Simulation summary

crystal & symmetry & theory & remark & result \\
\hline
TiSr$_2$N$_2$Br$_2$ & I4/mmm & SevenNet-0 (machine-learned potential) & doubtful: it relaxed to a cell whose proportions differ from the given one's by over 8% & average volume per atom 21.0 Å^3/atom \\
Ba4V6MoO16 & Fmm2 & PBE+U & - & magnetic moment per atom 0.00 μB/atom \\